trigonal Ca10P6O24Se [P-3] | r2SCAN meta-GGA | mean phonon frequency ⟨ω⟩ for Ca atoms: 206 cm-1 | mean phonon frequency ⟨ω⟩ for P atoms: 644 cm-1 | mean phonon frequency ⟨ω⟩ for O atoms: 493 cm-1 | mean phonon frequency ⟨ω⟩ for Se atoms: 134 cm-1